According to r2SCAN meta-GGA, an O atom (bonded to 2 In and 1 Ga; 3.68 Å from the defect) at interstitial H (charge +1; as a hydroxyl; nearest metals Zn at 2.2 Å, In at 2.6 Å, Ga at 2.7 Å, In at 2.8 Å and Ga at 2.9 Å) in glassy InGaZnO4 (remark: such values missed their lab check; a learned potential made the glass) has a ¹⁷O quadrupolar coupling constant C_Q of 4.41 MHz and an asymmetry parameter η of the electric field gradient tensor of 0.18.